C2Si3Ge5 (R3m); PET-OMAD-S (machine-learned potential); arithmetic mean of the Voigt and Reuss shear moduli 56.71 GPa; VRH-averaged elastic modulus E 142.2 GPa; elastic constant C11 163.3 GPa; elastic constant C12 48.56 GPa; elastic constant C13 57.48 GPa; elastic constant C33 221.5 GPa
BaSc2La (P4/mmm, tetragonal); PBEsol; arithmetic mean of the Voigt and Reuss shear moduli 15.04 GPa; VRH-averaged elastic modulus E 37.54 GPa; elastic constant C11 51.02 GPa; elastic constant C12 -0.26 GPa; elastic constant C13 22.69 GPa; elastic constant C33 32.02 GPa
ZrNbSi2O7 (C2, monoclinic); CHGNet 0.3.0 (machine-learned potential); arithmetic mean of the Voigt and Reuss shear moduli 27.15 GPa; VRH-averaged elastic modulus E 75.56 GPa; Voigt-Reuss-Hill Poisson ratio ν_VRH 0.392; polycrystalline longitudinal sound velocity 5.950 km s⁻¹; polycrystalline shear wave velocity 2.511 km s⁻¹; Debye temperature (elastic) 365.7 K
Ba2CaB2Se5S (P1, triclinic); SevenNet-l3i5+D3(BJ) (machine-learned potential); arithmetic mean of the Voigt and Reuss shear moduli 12.93 GPa; VRH-averaged elastic modulus E 34.37 GPa; maximum phonon frequency at Γ (simulation cell) 843.6 cm⁻¹; E_mix (ref. Ba2CaB2S6 and Ba2CaB2Se6, both C2/m) -0.159 meV/atom; Voigt-Reuss-Hill Poisson ratio ν_VRH 0.329; polycrystalline longitudinal sound velocity 3.413 km s⁻¹
Hf3TaN3 (R3m, rhombohedral); SevenNet-0 (machine-learned potential); arithmetic mean of the Voigt and Reuss shear moduli 53.49 GPa; VRH-averaged elastic modulus E 147.4 GPa; elastic constant C11 282.0 GPa; elastic constant C12 178.0 GPa; elastic constant C13 162.5 GPa; elastic constant C33 248.1 GPa
Mg2Hg5Te7 (R3m, rhombohedral); PET-OMat-S (machine-learned potential); arithmetic mean of the Voigt and Reuss shear moduli 14.22 GPa; VRH-averaged elastic modulus E 37.31 GPa; elastic constant C11 56.23 GPa; elastic constant C12 23.46 GPa; elastic constant C13 19.57 GPa; elastic constant C33 59.90 GPa
Pt2AuCu5 (I4/mmm, tetragonal); PET-OMAD-S (machine-learned potential); arithmetic mean of the Voigt and Reuss shear moduli 56.23 GPa; VRH-averaged elastic modulus E 152.3 GPa; elastic constant C11 264.0 GPa; elastic constant C12 109.9 GPa; elastic constant C13 156.2 GPa; elastic constant C33 197.6 GPa
cubic AlAs; PBEsol; arithmetic mean of the Voigt and Reuss shear moduli 39.38 GPa; VRH-averaged elastic modulus E 99.99 GPa; elastic constant C11 107.8 GPa; elastic constant C12 54.58 GPa; elastic constant C44 51.24 GPa [expt.: shear modulus 42.4 GPa, Young's modulus 116 GPa, C11 119.9 GPa (zincblende), C12 57.5 GPa (zincblende), C44 59.4 GPa (cubic, 298 K)]